Simulation summary

An ultrathin sheet of InSbTe3 (strained -0.75% along both in-plane axes) was studied in DFT-PBEsol, where its calculated minimum direct band gap equals 1.027 eV.

Within DFT (LDA), Co4Fe3Ni in Amm2 is found to have a magnetic moment per atom of 1.7 μB/atom.

Within MACE-MPA-0 (machine-learned potential), BaCaO6Zr2 in P4/mmm (at the lattice parameters of BaSrZr2O6) (remark: without LO-TO splitting) is found to have a highest Γ-point phonon frequency of 767 1/cm.

AlGaN2 in P4/mmm (at the lattice parameters of ScAlN2) was studied in PET-OMat-S (machine-learned potential), where its G_Hill equals 99.84 GPa, its modulus of elasticity (Hill average) equals 238.7 GPa, its c11 equals 351.6 GPa, its c12 equals -65.89 GPa, its c13 equals 108.6 GPa and its c33 equals 169.0 GPa.

hcp Ag in P63/mmc was studied in PW91, where its DOS within ~0.2 eV of EF equals 0.281 states/eV per atom.

Within MACE-MPA-0 (machine-learned potential), CoNiAl2 in P4/mmm (at 8 GPa) (remark: without LO-TO splitting) is found to have a highest Γ-point phonon frequency of 408 1/cm.

Within DFT-r2SCAN, NbO6RuSr2 in P4/mmm is found to have a DOS within ~0.2 eV of EF of 0.187 states/eV per atom and a largest on-site spin moment of 0.925 μ_B.

Within DFT-r2SCAN, Hf2N2O in C2/c (-2% biaxial strain parallel to (001)) (remark: doubtful) is found to have a hole effective mass (harmonic mean over directions) of 0.732 m₀.

rhombohedral AgBiSe2 (uniaxial [11-20] strain of +2.4%) was studied in DFT-PBEsol (remark: without LO-TO splitting), where its highest Γ-point phonon frequency equals 154 1/cm.

wurtzite CSi was studied in MACE-MPA-0+D3(BJ) (machine-learned potential), where its energy relative to the R3m phase equals 9.25 meV per atom.

Within DFT-PBE, AgF6K2Ni in Fm-3m is found to have a magnetic moment per atom of 0.1 μB/atom.

AlGa2N2Sb in P3m1 was studied in LAK (remark: doubtful: it includes the strain energy of another functional's geometry), where its E_f equals -0.5 eV atom⁻¹.

FePdSc in Imma was studied in revPBE, where its magnetic moment per atom equals 0.7 μB/atom.

Within DFT-PBEsol, GeInO7SiY in P1 (+2% biaxial strain parallel to (001)) is found to have a calculated bandgap energy of 2.9 eV.

Td-Te2W (uniaxial [010] strain of -2%) was studied in r2SCAN+D3(BJ), where its longest W–neighbour distance in the first coordination sphere equals 2.815 angstrom and its mean transverse normal strain equals 0.531 %.

Within PBE+U, Os2FeO6 in P21/c is found to have a magnetic moment per atom of 0.0 μB/atom.